DFT results

formula & case & functional & remark & pseudocubic short-axis length [Å] & bpc (apc ≤ bpc ≤ cpc) [Å] & max(apc, bpc, cpc) [Å] \\
\hline
antipolar orthorhombic (Pbca) HfO2 with Ca on 6.25% of the cation sites and W on 6.25% of the cation sites & stress-free, one quasi-random Hf28Ca2W2O64 cell & r2SCAN & not checked against measurements & 5.016 & 5.075 & 5.229 \\